Computed values

At the DFT (r2SCAN) level, an In atom (bonded to 4 O; 2.97 Å from the defect) at an O vacancy holding two H (charge +2; as one H on metal and a hydroxyl; the missing O was bonded to 3 In and 1 Zn; nearest metals Zn at 1.7 Å, In at 2.2 Å, In at 2.3 Å, In at 2.5 Å and Zn at 3.0 Å) in amorphous InGaZnO4 (remark: such values missed their lab check, which had only other elements; a learned potential made the glass) shows a ¹¹⁵In quadrupolar coupling constant C_Q of 273 MHz and an EFG tensor asymmetry of 0.81.